DFT results

With HISS, we obtain for a (11-20)-oriented MoNiCu surface (P-6m2) (10.2 Å film) a density of electronic states g(E) within roughly 0.2 eV on either side of the Fermi level of 0.640 states/eV per atom.

With HSEsol, we obtain for a (100) film of BaPdGe3 (about 9 Å thick) a calculated E$_{gap}$ of 0.00 eV.

Calculations on the (010) surface of Ag2CdSiSeTe3 (Cm) (13.1 Å film) with r2SCAN+D3(BJ) yield an ionization potential of 5.42 eV.

With PBEsol, we obtain for a calcium dopant on a dysprosium site in RbDyO$_2$ (R-3m) (1 in 7) an a-axis lattice constant of 3.455 Å, a cell length c of 19.28 Å, an avg. dopant–NN distance (6 neighbors) of 2.392 Å and a relative change in volume per atom of -0.611 %.